bare buckled-dimer Si(100)-p(2×2) + Br (6.8 nm⁻²), recoil ejection of SiBr from the surface, kick along the outward normal to the group SiBr as a whole, which has 3 Si-Si bonds to the surface and whose Si lies 2.10 Å below the highest atom, 1.18 nm² cell at 0 K, one trajectory after a recoil of 16.57 eV / r2SCAN molecular dynamics / force pulling the SiBr back (at 81.56 fs): 1.12 eV/Å / force pulling the SiBr back (at 95.44 fs): 0.66 eV/Å / force pulling the SiBr back (at 107.73 fs): 0.31 eV/Å / force pulling the SiBr back (at 122.6 fs): 0.12 eV/Å